First-principles data

DFT-PBEsol gives the band of the rock of SiH3 bonded to Si (mixed with the motion of the slab's own bonds; 2 modes per cell) at the reacting site after the step SiH4(g) → SiH3* + H* (at two bonded surface atoms (bare Si and bare Si)) on Si(110) surface with all other sites capped by H (1.3 nm² cell) (remark: not checked against measurements; the product may have lower forms) an infrared intensity (per cell, field normal to the surface) of 0.9 km/mol.

DFT-PBEsol predicts that the band of the umbrella of CH3 bonded to Si (2 modes per cell) at the reacting site after the step O-H* + SiMe3Cl → O-SiMe2Cl* + CH4 on α-cristobalite SiO2(101) surface with 4.9 single silanol groups per nm² (1.6 nm² cell) (remark: not checked against measurements; the product may have lower forms) has an infrared intensity (per cell, field normal to the surface) of 20 km/mol.

rev-vdW-DF2 gives the band of the symmetric N-H stretch of weakly hydrogen-bonded NH2 bonded to Si (the higher in wavenumber of 2 such; 3 modes per cell) at the reacting site after the step N-H* + MoCl5 → N-MoCl4* + HCl on (0001) surface of β-Si3N4 bearing 6.0 NH2 and 6.0 NH per square nanometer (1.5 nm² cell) (remark: not checked against measurements; the product may have lower forms) an infrared intensity (per cell, field normal to the surface) of 26 km/mol.